PdSi3As2 (space group P1)
functional: HSE
calculated direct band gap: 0.64 eV
calculated electronic band gap Eg with SOC included: 0.09 eV
calculated Eg^dir (with SOC): 0.62 eV